Calculated properties

Calculations on the nitrogen-hydrogen pair (N_{O}–H_{i}) in α-quartz germanium oxide (defect charge +1, C1 point symmetry) with PBEsol at r2SCAN's lattice yield a H···A distance (A = nearest acceptor faced by the defect H, here O) of 2.022 Å and a length of the defect's N-H bond of 1.052 Å.
Calculations on the lanthanum-hydrogen pair (La_{Hf}–H_{i}) in hafnon (hafnium orthosilicate) (charge 0, C1 symmetry, atom: the defect's H, with 1 O as neighbours) with r²SCAN yield a d(H···O) to the closest acceptor that O–H points towards of 1.87 Å, a R(O···O) to the nearest acceptor faced by the O–H group of 2.85 Å and a ∠O–H···O (nearest acceptor faced by O–H) of 168 degrees.